Simulation summary

Calculations on a slab of GaN(0001) passivated with OH on ¾ of its uppermost Ga atoms and H2O on the remaining ¼, at an added HCl coverage of 3.8 per nm² (1.05 nm² slab cell) with r2SCAN+rVV10 (remark: a rebuilt layer, which a real surface needn't reach; from a provisional projection; the polar slab has an unscreened field; the starting surface has a lower form) yield a mean ICOHP of the intact back bonds to Ga after the modification (surface N bonded to 1 H of the added atoms) of -5.63 eV.